## N occupying the oxygen site in amorphous 2:1:2 In-Ga-Zn oxide, O site with Zn–O = 1.98 Å and In–O = 2.08, 2.09 Å before defect formation, EF = E_CBM, chemical potentials from ½N2 and ½O2
r²SCAN results
remark: a learned potential made the glass; not checked against measurements, and a related check on crystals missed; a single hole may be bound too weakly; one site in one model
formation energy in charge state 0: 4.45 eV

## Co/Si-terminated CoSi(100) with adsorbed CH3C(CH)NC
RPBE//rev-vdW-DF2 results
remark: the same calculation in rev-vdW-DF2 missed its lab check
ΔE_form with CH4, NH3 and H2 gases as the energy reference: 6.18 eV

## one F atom replacing one O atom in a-InGaZnO4, O site with Ga–O = 1.82 Å and In–O = 2.10, 2.11 Å before defect formation, EF = E_CBM, chemical potentials from ½F2 and ½O2
r²SCAN results
remark: a learned potential made the glass; not checked against measurements; one site in one model; in a larger cell the conduction band may take its electrons; includes a lasting rearrangement of the glass
formation energy in charge state -1: 0.71 eV

## oxygen vacancy near the a-HfO2/a-In3GaZn2O8 interface, 3-coordinated site (all Hf) in a-HfO2, 4.4 Å away from interface 1, EF at the top of the a-In3GaZn2O8 valence band, μ set by molecular O2
HISS results
remark: one site in one model; not checked against measurements
defect formation energy in charge state +1: 3.21 eV
defect formation energy in charge state 0: 6.85 eV

## peroxy linkage formed by self-trapped holes (charge state +2) in an amorphous oxide of In and Ga in the atomic ratio 1:1, EF at the conduction band minimum, pristine-film reference, on atoms within a few Å of an O site with states at the VBM (original first shell: 1 Ga at 1.88 Å, 2 In at 2.06 and 2.08 Å)
HSE results
remark: a learned potential made the glass; not checked against measurements, and a related check on crystals missed; one site in one model
formation energy in charge state +2: 3.37 eV

## SiH3SiHSiH3 adsorbed on the Si-terminated NiSi2(111) surface
RPBE//rev-vdW-DF2 results
remark: the same calculation in rev-vdW-DF2 missed its lab check
ΔEf [SiH4(g)/H2(g) reference]: -0.02 eV

## H adatom on Ru(0001) precovered with 5.9 NH per nm², A = 1.02 nm²
rev-vdW-DF2 results
remark: this method missed its lab check on clean surfaces
formation energy referenced to gas-phase H2: -0.57 eV
weakening of adsorption relative to the clean surface (positive if weaker): 0.05 eV

## CHNH2(ads) on Si-terminated MoSi2(112), tetragonal phase
rev-vdW-DF2 results
remark: this method missed its lab check; the surface itself rearranges
ΔE_form with CH4, NH3 and H2 gases as the energy reference: 1.18 eV